We ran rev-vdW-DF2 on Mn diffusion along the coincidence interface of Cu(111) with two sheets of 2H-MoS2 (matched at 19:12 surface cells, rotated by 6.6°, MoS2 strained by -0.2% and -0.2%) (remark: the same calculation in r2SCAN missed its lab check; an idealized interface) and found that its migration barrier of the pair of substitutional Mn and a vacancy on Cu sites (along [-101]) is 0.85 eV, its migration barrier of the pair of substitutional Mn and a vacancy on Cu sites (along [1-21]) is 0.85 eV, its migration barrier of the Mn interstitial or interstitialcy (along [-101]) is 1.18 eV and its migration barrier of the Mn interstitial or interstitialcy (along [1-21]) is 1.18 eV.